Simulation summary

tetragonal Ca2AuIn in P4/mmm, no. 123
functional: r²SCAN
transport spin polarization (negative if minority spins dominate): 0.0 %

trigonal Ti6Ru7Sb3 in P3m1, no. 156
functional: r²SCAN
transport spin polarization (negative if minority spins dominate): 0.0 %
smallest unscreened plasma frequency for any polarisation direction: 0.96 eV
ħω_p (largest principal component): 1.22 eV
electron mean free path–resistivity product λρ_0: 45.4 10⁻¹⁶ Ω m²
minimum ρλ over the transport axes: 45.1 10⁻¹⁶ Ω m²
ρ0λ along the worst transport axis: 46.0 10⁻¹⁶ Ω m²

cubic NbV2 in Fd-3m, no. 227
functional: PBE
transport spin polarization (negative if minority spins dominate): 0.0 %

orthorhombic CaPtSn in Pnma, no. 62
functional: r²SCAN
transport spin polarization (negative if minority spins dominate): 0.0 %
ωp,max/ωp,min: 1.41